Simulation summary

According to DFT-r2SCAN, Mg2GeSiP4 (I-4, #82) has a lowest optical phonon at the zone centre (negative if imaginary) of 124.1 cm⁻¹.